Calculated properties

Crystal	Case	Theory	Remark	Result
bare amorphous InGaZnO4	surface O atom (bonded to Ga, and to Si of the adsorbate; 0.3 Å below the adsorbate-free surface's top heavy atom) beside reacted SiHCl3 (split into Cl2HSi (on O and Zn) and Cl (on Ga)), coverage 0.86 per nm²	PBEsol ΔSCF on r²SCAN+rVV10 geometries	its lab check passed, but had no case like this; one small patch, and a learned potential made the glass; other products may be lower	O 1s XPS peak position on a binding-energy scale zeroed at the adsorbate-free surface's vacuum level and calibrated with one measured line 537.33 eV; O 1s CLS relative to the substrate component 1.25 eV
hydroxylated α-cristobalite SiO2(101) (single silanols, 4.9 OH/nm²)	surface O atom (bonded to H and Si, and to Hf of the adsorbate; 0.2 Å above the adsorbate-free surface's top heavy atom) beside intact adsorbed HfCl4, at a coverage of 0.61/nm²	HSE06 ΔSCF on r²SCAN+rVV10 geometries	its lab check passed, but had no case like this	O 1s XPS peak position on a binding-energy scale zeroed at the adsorbate-free surface's vacuum level and calibrated with one measured line 539.98 eV; O 1s CLS relative to the substrate component 2.02 eV
bare (001) surface of monoclinic HfO2	surface O atom (bonded to 2 Hf, and to Al of the adsorbate; 0.1 Å above the adsorbate-free surface's top heavy atom; O-Hf 2.02 to 2.22 Å, O-adsorbate Al 1.81 Å) beside reacted AlMe3 (split into C2H6Al (on Hf and O) and CH3 (on Hf)), at a coverage of 0.95/nm²	PBEsol ΔSCF on r²SCAN+rVV10 geometries	its lab check passed, but had no case like this; the surface is metastable, as it has a lower form; other products may be lower	O 1s XPS peak position on a binding-energy scale zeroed at the adsorbate-free surface's vacuum level and calibrated with one measured line 536.13 eV; O 1s CLS relative to the substrate component -0.05 eV
gaseous butanal	O atom (bonded to C), molecule in vacuo	RPBE ΔSCF on r²SCAN+rVV10 geometries	-	O 1s binding energy (referenced to the vacuum level, calibrated to one measured line) 538.15 eV; O 1s chemical shift referenced to the oxygen atom bonded to 2 H in the free H2O molecule -1.75 eV
O-terminated TiN(111) (1 ML of O on the sites of the next N layer, with H on one third of the O atoms)	surface O atom (bonded to 3 Ti, and to Mo of the adsorbate; 0.1 Å above the adsorbate-free surface's top heavy atom) beside reacted Mo(NMe2)4 (turned into C8H27MoN4 (with H3 from the slab, on O)), at a coverage of 1.08/nm²	RPBE ΔSCF on r²SCAN+rVV10 geometries	its lab check passed, but had no case like this; an idealized termination; other products may be lower	EB(O 1s) (EF = 0, calibrated to one experimental line) 530.58 eV
fully OH-functionalized Si(111), one OH per top-layer atom	surface O atom (bonded to H and Si; level with the surface's top heavy atom; one of 9 alike)	HSE06 ΔSCF on r²SCAN+rVV10 geometries	an idealized termination	O 1s binding energy (referenced to the vacuum level, calibrated to one measured line) 536.43 eV
unfunctionalized (0001) face of hexagonal La2O3	surface O atom (bonded to 4 La; 1.0 Å below the adsorbate-free surface's top heavy atom) beside the adsorbed product of the step SiMe3(NMe2) → SiMe3* + NMe2*, at a coverage of 0.83/nm²	r²SCAN ΔSCF on r²SCAN+rVV10 geometries	its lab check passed, but had no case like this; the product may have lower forms; a little less sure, as it converged slowly	O 1s XPS peak position on a binding-energy scale zeroed at the adsorbate-free surface's vacuum level and calibrated with one measured line 532.94 eV
clean MgO(100)	surface O atom (bonded to 4 Mg, and to Si of the adsorbate; 0.5 Å above the adsorbate-free surface's top heavy atom) beside intact adsorbed SiCl4, at a coverage of 0.71/nm²	HSE06 ΔSCF on r²SCAN+rVV10 geometries	its lab check passed, but had no case like this; a bond of the surface opens	O 1s XPS peak position on a binding-energy scale zeroed at the adsorbate-free surface's vacuum level and calibrated with one measured line 535.93 eV; O 1s CLS relative to the substrate component 2.24 eV
surface-hydroxylated (0001) α-Al2O3 (areal density of bridging OH = 15.3 nm⁻²)	O atom (in C2H7OSi; bonded to H and Si; accepting an H bond from O, donating an H bond to O) of the adsorbed product of the step O-SiMe2(NMe2)* + H2O → O-SiMe2(OH)* + HNMe2 (earlier: SiMe2(NMe2)2 binds at O-H and loses NMe2 as HNMe2), at a coverage of 0.73/nm²	r²SCAN ΔSCF on r²SCAN+rVV10 geometries	its lab check passed, but had no case like this; the product may have lower forms	O 1s XPS peak position on a binding-energy scale zeroed at the adsorbate-free surface's vacuum level and calibrated with one measured line 536.11 eV; O 1s CLS relative to the substrate component 1.87 eV; initial-state term of ΔEB(O 1s) relative to the substrate line 1.02 eV; final-state contribution to the O 1s core-level shift relative to the substrate peak 0.85 eV
bare CoSi2(111), ending in a Si-Co-Si trilayer	O atom (bonded to C, and to Si of the surface) of intact adsorbed HCOOH, coverage 0.91 per nm²	RPBE ΔSCF on r²SCAN+rVV10 geometries	its lab check passed, but had no case like this; at best metastable, as a reacted form is lower	EB(O 1s) (EF = 0, calibrated to one experimental line) 532.98 eV
adsorbate-free Rh(111)	O atom (in C4H10AlO; bonded to C and Al, and to Rh of the surface) of reacted AlMe2(OiPr) (split into C4H10AlO (on Rh) and CH3 (on Rh)), at a coverage of 1.01/nm²	RPBE ΔSCF on r²SCAN+rVV10 geometries	its lab check passed, but had no case like this; other products may be lower	EB(O 1s) (EF = 0, calibrated to one experimental line) 530.92 eV
bare β-Ga2O3(010)	surface O atom (bonded to 4 Ga; 1.7 Å below the surface's top heavy atom; one of 4 alike)	PBEsol ΔSCF on r²SCAN+rVV10 geometries	its lab check passed, but had no case like this; the surface is metastable, as it has a lower form	O 1s binding energy (referenced to the vacuum level, calibrated to one measured line) 536.61 eV; O 1s CLS relative to the substrate component 0.18 eV
adsorbate-free β-Si3N4(0001)	O atom (bonded to C, and to Si of the surface) of intact adsorbed CO, at a coverage of 0.67/nm²	r²SCAN ΔSCF on r²SCAN+rVV10 geometries	its lab check passed, but had no case like this; the surface is metastable, as it has a lower form; less sure, as electrons probably drifted into a level that the hole pulls down	O 1s XPS peak position on a binding-energy scale zeroed at the adsorbate-free surface's vacuum level and calibrated with one measured line 538.52 eV
bare monoclinic ZrO2(-111)	surface O atom (bonded to 3 Zr, and to Hf of the adsorbate; 0.2 Å below the adsorbate-free surface's top heavy atom) beside the adsorbed product of the step HfCl4 → HfCl3* + Cl*, coverage 0.75 per nm²	HSE06 ΔSCF on r²SCAN+rVV10 geometries	its lab check passed, but had no case like this; the product may have lower forms	O 1s XPS peak position on a binding-energy scale zeroed at the adsorbate-free surface's vacuum level and calibrated with one measured line 535.80 eV; O 1s CLS relative to the substrate component 0.62 eV
adsorbate-free Ir(111)	O atom (bonded to C, and to Ir of the surface) of intact adsorbed acetone, at a coverage of 0.98/nm²	PBEsol ΔSCF on r²SCAN+rVV10 geometries	-	EB(O 1s) (EF = 0, calibrated to one experimental line) 531.98 eV
gaseous formic acid (HCOOH)	O atom (bonded to C), molecule in vacuo	HSE06 ΔSCF on r²SCAN+rVV10 geometries	-	O 1s binding energy (referenced to the vacuum level, calibrated to one measured line) 538.87 eV; O 1s chemical shift referenced to the oxygen atom bonded to 2 H in the free H2O molecule -1.03 eV